DFT results

Calculations on gaseous ZnMeEt with PBE0-D3(BJ) yield a shortest Zn-C bond length (center to ligand) of 1.928 angstrom, a max. Zn-C bond length (central atom to ligand) of 1.939 angstrom, a q(Zn) of the central atom, IAO of 1.16 e and an atoms-in-molecules (AIM) charge of the central Zn atom of 0.81 e.